Simulation summary

1. SrPbTi$_2$O$_6$ in Pmm2: DFT-HSE06 volume 12.4 Å³ per atom
2. BeCd$_4$Se$_3$Te$_2$ in Imm2: DFT-PBEsol volume 27.9 Å³ per atom
3. Pb$_2$ZnSnSe$_4$ in P2/m: PET-OMAD-S (machine-learned potential) volume 25.1 Å³ per atom
4. CdZnSe2 in R3m, -1% biaxial strain in the (0001) plane: SevenNet-l3i5 (machine-learned potential) volume 26.4 Å³ per atom
5. MgY2F8 in C2/m, +3% uniaxial strain along [010]: DFT-r2SCAN volume 13.1 Å³ per atom
6. TaAl$_2$ in P6/mmm: DFT-r2SCAN volume 16.0 Å³ per atom
7. Cs$_2$NaSbBr$_6$ in Fm$\bar{3}$m: DFT-PBEsol volume 35.8 Å³ per atom
8. MgZn$_3$Se$_3$Te in P3m1, (11$\bar{2}$0) plane strained biaxially by +1%: DFT-r2SCAN volume 25.4 Å³ per atom